At the HSE06+D3 level, ordered CdSe0.5S0.5 [#115] shows a theoretical least direct gap of 1.82 eV, a theoretical band gap with spin-orbit coupling of 1.72 eV, a density of 5.35 g/cm³ and an energy above competing phases of 7 meV/atom.
At the HSE06 level, lithium hexafluorostannate [#162] shows a theoretical least direct gap of 7.85 eV.
At the HSE06 level, Ag4Sb2O5 [#52] shows a theoretical least direct gap of 2.96 eV.
According to HSE06, NaAu3O4 [#12] has a theoretical least direct gap of 1.62 eV and a theoretical band gap with spin-orbit coupling of 0.94 eV.
According to HSE06, Li6ZnCl8 [#225] has a theoretical least direct gap of 6.05 eV.
At the HSE06 level, Ag2BeSnTe4 [#121] shows a theoretical least direct gap of 0.31 eV.
At the r²SCAN level, cobalt(II) tellurite [#61] shows a theoretical least direct gap of 1.81 eV.
According to HSE06, Mg3Zr2O7 [Cmcm] has a theoretical least direct gap of 4.63 eV.